DFT results

[r2SCAN] corundum (alumina), Si-H pair (Si_Al–H_i), q = 0: mean QTAIM charge q(O) of 2 atoms 1.9 Å from the centre of the defect = -1.67 e, Bader charge of one O atom 2.1 Å from the defect center = -1.64 e, Bader charge of one O atom 2.2 Å from the defect center = -1.67 e, Bader charge of one O atom 2.3 Å from the defect center = -1.67 e, Bader charge of one O atom 2.4 Å from the defect center = -1.67 e, mean QTAIM charge q(O) of 2 atoms 2.9 Å from the centre of the defect = -1.67 e
[r2SCAN on r2SCAN+rVV10 geometries] hydroxylated monoclinic HfO2(-111), with 2.3 terminal OH and 2.3 bridging OH per nm², O atom (bonded to Mo, and to Hf of the surface) of intact adsorbed MoO2Cl2, coverage 0.76 per nm²: ground-state q_Bader(O) = -0.94 e, Bader charge of O with the core hole (hole charge included) = -0.63 e, Bader electron gain ΔN of the adsorbate in response to core ionization (overestimates the transferred charge) = 0.29
[r2SCAN on r2SCAN+rVV10 geometries] bare Ru(0001), O atom (in C8H10O2Ru; bonded to C, and to Ru of the surface; one of 2 alike) of the adsorbed product of the step Ru(dmbd)(CO)3 → Ru(dmbd)(CO)2* + CO* (dmbd = 2,3-dimethylbutadiene), coverage 0.99 per nm² (remark: the product may have lower forms): ground-state q_Bader(O) = -1.13 e, Bader charge of O with the core hole (hole charge included) = -0.76 e, Bader electron gain ΔN of the adsorbate in response to core ionization (overestimates the transferred charge) = 0.86, difference between the highest and lowest initial-state O 1s shifts of like atoms = 0.10 eV
[r2SCAN] monoclinic HfO2(010) between Mo(110) electrodes, O atom (bonded to 2 Mo at 2.15 to 2.27 Å and 2 Hf at 2.17 to 2.21 Å; 1.6 Å into the monoclinic HfO2(010) from the electrode's outer plane) in a stack (remark: one small model of the interface): q_Bader(O) in the ground state = -1.33 e, increase in electron population on the core-hole atom from states within about 1 eV of the Fermi energy = -0.02
[r2SCAN on r2SCAN+rVV10 geometries] α-cristobalite SiO2(101) surface with 4.9 single silanol groups per nm², surface O atom (bonded to Si, and to Hf of the adsorbate; 0.4 Å below the adsorbate-free surface's top heavy atom) beside the adsorbed product of the step O-H* + HfCp(NMe2)3 → O-Hf(NMe2)3* + CpH, coverage = 0.61/nm2 (remark: the product may have lower forms): ground-state q_Bader(O) = -1.49 e, Bader charge of O with the core hole (hole charge included) = -0.84 e
[r2SCAN on r2SCAN+rVV10 geometries] bare Co(0001), O atom (in CH3O2S; bonded to S, and to Co of the surface) of reacted MeSO3H (split into CH3O2S (on Co) and OH (on Co)), coverage 1.19 per nm² (remark: other products may be lower): ground-state q_Bader(O) = -1.28 e, Bader charge of O with the core hole (hole charge included) = -0.79 e, Bader electron gain ΔN of the adsorbate in response to core ionization (overestimates the transferred charge) = 0.61
[r2SCAN] beta-Ga2O3 (C2/m), Rh on Ga's site, charge 0, on the Ga site with 6 O at 1.94 to 2.07 Å: mean QTAIM charge q(O) of 4 atoms 2.0 Å from the centre of the defect = -1.20 e, mean QTAIM charge q(O) of 2 atoms 2.1 Å from the centre of the defect = -1.21 e, mean QTAIM charge q(Ga) of 4 atoms 3.1 Å from the centre of the defect = 1.99 e, Bader charge of one Ga atom 3.3 Å from the defect center = 1.91 e, mean QTAIM charge q(Ga) of 4 atoms 3.4 Å from the centre of the defect = 1.91 e, Bader charge of one O atom 3.4 Å from the defect center = -1.29 e
[r2SCAN] 2H-MoS2 (P63/mmc), Cl on S's site next to O on S's site, 2H polytype, at the measured lattice, charge +1, atom: O with 3 Mo at 2.05 Å, part of the defect: O Bader charge q (ground state) = -1.05 e
[r2SCAN on r2SCAN+rVV10 geometries] hydroxyl-covered wurtzite-type ZnO(0001) bearing 5.6 bridge-bonded OH groups per square nanometer, surface O atom (bonded to H and Zn, and to Hf of the adsorbate; donating an H bond to O; 0.5 Å above the adsorbate-free surface's top heavy atom) beside the adsorbed product of the step O-H* + Hf(NMe2)4 → O-Hf(NMe2)3* + HNMe2, coverage = 0.92/nm2 (remark: the slab has an unscreened polarization field; the product may have lower forms): ground-state q_Bader(O) = -1.36 e, Bader charge of O with the core hole (hole charge included) = -0.85 e
[r2SCAN on r2SCAN+rVV10 geometries] pristine p(2×2)-reconstructed Ge(100) with buckled dimers, O atom (in ClMoO2; bonded to Mo, and to Ge of the surface) of the adsorbed product of the step MoO2Cl2 → MoO2Cl* + Cl*, coverage = 0.78/nm2 (remark: the product may have lower forms): ground-state q_Bader(O) = -1.06 e
[r2SCAN on r2SCAN+rVV10 geometries] Mo(110), with half a layer of O in threefold hollows (2×1), O atom (bonded to S, and to Mo of the surface) of intact adsorbed MeSO3H, coverage 0.89 per nm² (remark: at best metastable, as a reacted form is lower): ground-state q_Bader(O) = -1.37 e, Bader charge of O with the core hole (hole charge included) = -0.80 e, Bader electron gain ΔN of the adsorbate in response to core ionization (overestimates the transferred charge) = 0.27
[r2SCAN on r2SCAN+rVV10 geometries] pristine copper (111) substrate, O atom (in OS; bonded to S, and to Cu of the surface) of reacted SOCl2 (split into OS (on Cu) and 2 × Cl (on Cu)), coverage = 1.14/nm2 (remark: other products may be lower): ground-state q_Bader(O) = -1.08 e, Bader charge of O with the core hole (hole charge included) = -0.74 e, Bader electron gain ΔN of the adsorbate in response to core ionization (overestimates the transferred charge) = 0.82
[r2SCAN on r2SCAN+rVV10 geometries] hydrogen-passivated Si0.5Ge0.5(100)-2×1 surface (one H on each dimer atom), O atom (bonded to 2 Si of the surface) of reacted O3 (split into O (on Si) and O2 (on Ge and Si)), coverage = 0.82/nm2 (remark: one random arrangement of the alloy; other products may be lower): ground-state q_Bader(O) = -1.62 e, Bader charge of O with the core hole (hole charge included) = -0.96 e, Bader electron gain ΔN of the adsorbate in response to core ionization (overestimates the transferred charge) = 0.31
[r2SCAN on r2SCAN+rVV10 geometries] clean InP(110), O atom (bonded to P and In of the surface; one of 2 alike) of reacted O3 (split into 3 × O (on In and P)), coverage = 0.68/nm2 (remark: other products may be lower): ground-state q_Bader(O) = -1.45 e, Bader charge of O with the core hole (hole charge included) = -0.86 e, Bader electron gain ΔN of the adsorbate in response to core ionization (overestimates the transferred charge) = 0.38, difference between the highest and lowest initial-state O 1s shifts of like atoms = 0.29 eV
[r2SCAN] HfSiO4 (I41/amd), F on O's site next to a vacancy of O, charge +1, atom: O with 1 Si at 1.65 Å and 2 Hf at 2.12 to 2.24 Å, 2.4 Å from the defect: O Bader charge q (ground state) = -1.49 e, change in O Bader charge relative to the perfect crystal = -0.01 e
[r2SCAN] HZO (Pc, #7), C-N pair (C_O–N_O), polar orthorhombic, plane-by-plane Hf/Zr (001) stacking, charge q = +1, at the O position with 2 bonds to Hf (d = 2.12–2.24 Å) and 2 to Zr (d = 2.15–2.26 Å) and that with 2 bonds to Hf (d = 2.13–2.25 Å) and 2 to Zr (d = 2.13–2.26 Å): mean QTAIM charge q(O) of 3 atoms 3.1 Å from the centre of the defect = -1.33 e, mean QTAIM charge q(Hf) of 2 atoms 3.1 Å from the centre of the defect = 2.62 e, Bader charge of one O atom 3.5 Å from the defect center = -1.36 e, Bader charge of one O atom 3.7 Å from the defect center = -1.35 e, Bader charge of one O atom 4.5 Å from the defect center = -1.35 e, Bader charge of one O atom 5.1 Å from the defect center = -1.30 e
[r2SCAN on r2SCAN+rVV10 geometries] bare TiN(100), O atom (bonded to C, and to Ti of the surface) of intact adsorbed CF3COOH, coverage 0.86 per nm² (remark: at best metastable, as a reacted form is lower): ground-state q_Bader(O) = -1.23 e, Bader charge of O with the core hole (hole charge included) = -0.74 e, Bader electron gain ΔN of the adsorbate in response to core ionization (overestimates the transferred charge) = 0.53
[r2SCAN] an extra O atom in amorphous Ru72B28, in one cell, at the highest saddle of the easiest endless path, with nearby atoms B 1.41, Ru 2.00, Ru 2.13, Ru 2.33, Ru 2.45 Å away (remark: a learned potential made the glass): AIM charge of O = -1.32 e, approximate partial volume of O = 10.0 Å³, maximum host-atom displacement (Ru atom) = 0.65 angstrom
[r2SCAN] bixbyite indium oxide (Ia-3, #206), F-Mg pair (F_O–Mg_In), charge state 0, at the In site with 6 O neighbors at 2.18 Å: mean QTAIM charge q(O) of 2 atoms 2.2 Å from the centre of the defect = -1.33 e, Bader charge of one O atom 2.4 Å from the defect center = -1.33 e, Bader charge of one O atom 2.5 Å from the defect center = -1.33 e, mean QTAIM charge q(In) of 2 atoms 2.8 Å from the centre of the defect = 1.93 e, Bader charge of one In atom 3.1 Å from the defect center = 1.94 e, Bader charge of one O atom 3.1 Å from the defect center = -1.34 e
[r2SCAN on r2SCAN+rVV10 geometries] 4H-SiC(0001), with one OH on each top Si atom, O atom (bonded to O and Si of the surface) of reacted atomic O (turned into HO2 (with OH from the slab, on Si)), coverage 1.02 per nm² (remark: an idealized termination; other products may be lower): ground-state q_Bader(O) = -0.82 e
[r2SCAN] beta-silicon nitride, C-O pair (C_N–O_i), charge -1, on the N site with 3 Si at 1.73 to 1.74 Å, atom: O with 1 C at 1.49 Å and 1 Si at 1.87 Å, part of the defect: O Bader charge q (ground state) = -1.21 e
[r2SCAN] anatase titanium dioxide, Ti vacancy, charge -4, atom: O with 2 Ti at 1.81 to 1.83 Å, 2.0 Å from the defect: O Bader charge q (ground state) = -1.01 e, change in O Bader charge relative to the perfect crystal = 0.15 e
[r2SCAN on r2SCAN+rVV10 geometries] CH3–Si(111) with 100% coverage of the atop sites, O atom (in CO2; bonded to C) of reacted CO2 (turned into C2H3O2 (with CH3 from the slab, on Si)), coverage = 0.87/nm2 (remark: other products may be lower): ground-state q_Bader(O) = -1.21 e
[r2SCAN on r2SCAN+rVV10 geometries] hydroxyl-covered monoclinic ZrO2(-111) with a bridging OH density of 4.5 × 10¹⁴ cm⁻², O atom (in ClMoO2; bonded to Mo, and to Zr of the surface; one of 2 alike) of the adsorbed product of the step O-H* + MoO2Cl2 → O-MoO2Cl* + HCl, coverage = 0.75/nm2 (remark: the product may have lower forms): ground-state q_Bader(O) = -0.97 e, Bader charge of O with the core hole (hole charge included) = -0.64 e, Bader electron gain ΔN of the adsorbate in response to core ionization (overestimates the transferred charge) = 0.37, difference between the highest and lowest initial-state O 1s shifts of like atoms = 0.19 eV